First-principles data

## m-hafnium dioxide, substitutional Na on the Hf site (Na_Hf), net spin 1 μB at charge -2 and 0 μB at charge -3
DFT-r2SCAN results
remark: one charge is never the lowest (negative U)
ΔQ in the one-dimensional configuration coordinate diagram (-2/-3): 3.29 amu^½ Å
largest shift in atomic position between the relaxed -2 and -3 charge states: 0.26 Å